Computed values

orthorhombic Au1 Rb1 Te1 (space group Pmma, No. 51) / r²SCAN / Fröhlich α for holes 1.5 / electron Fröhlich coupling constant 1.5
tetragonal Bi2 Hf3 Pd4 Sb2 (space group I$\bar{4}$2m, No. 121), T = 300 K / r²SCAN / 100 × F$_{cubic}$/F$_{harmonic}$ at classical thermal displacements 15 / 4ph percentage of the scattering rate of heat-carrying modes 3 / percentage of lattice thermal conductivity from wave-like tunnelling 2
orthorhombic Ca1 S3 Zr1 (space group Pnma, No. 62) / r²SCAN / highest lattice vibrational frequency 360 1/cm / maximum ω$_{LO}$(Γ) 360 1/cm / arithmetic mean of the phonon frequencies 210 1/cm / θ$_D$ (from mean phonon frequency) 402 K / largest gap in the vibrational density of states (VDOS) 0 1/cm / ZPE 39.0 meV/atom
tetragonal Ag2 Ni1 O2 Se2 Sr2 (space group I4/mmm, No. 139) / r²SCAN (remark: has imaginary modes; without LO-TO splitting) / top zone-centre optical mode 445 1/cm
tetragonal Ca1 Cu1 F1 Te1 (space group P4/nmm, No. 129), hole carriers / r²SCAN with spin–orbit coupling / 300 K Seebeck coefficient when doped to 1e+18 carriers per cubic centimeter 502 uV/K / 300 K Seebeck coefficient when doped to 1e+19 carriers per cubic centimeter 306 uV/K / 300 K Seebeck coefficient when doped to 1e+20 carriers per cubic centimeter 128 uV/K / 300 K Seebeck coefficient when doped to 1e+21 carriers per cubic centimeter 61 uV/K
orthorhombic Cd1 P2 (space group Pna2$_1$, No. 33) / r²SCAN / temperature coefficient of the band gap at 300 K -0.45 meV/K / zero-point motion correction to the bandgap -75 meV / E$_g$(300 K) − E$_g$(static lattice) -170 meV / E$_g$(300 K) − E$_g$(0 K) -95 meV / isotropic average of the electronic dielectric tensor 8.80; vs observed: Cd1 P2 (tetragonal): electronic permittivity 8.1 (single crystal, in the basal plane, 300 K, infrared reflectivity oscillator fit)
cubic Au3 Sb4 Y3 (space group I$\bar{4}$3d, No. 220), T = 600 K / r²SCAN / 100 × F$_{cubic}$/F$_{harmonic}$ at classical thermal displacements 28 / 4ph percentage of the scattering rate of heat-carrying modes 10 / percentage of lattice thermal conductivity from wave-like tunnelling 21
trigonal Er1 K3 O8 V2 (space group P$\bar{3}$m1, No. 164), hole carriers / HSE / 600 K Seebeck coefficient when doped to 1e+18 carriers per cubic centimeter 821 uV/K / 600 K Seebeck coefficient when doped to 1e+19 carriers per cubic centimeter 622 uV/K / 600 K Seebeck coefficient when doped to 1e+20 carriers per cubic centimeter 424 uV/K / 600 K Seebeck coefficient when doped to 1e+21 carriers per cubic centimeter 226 uV/K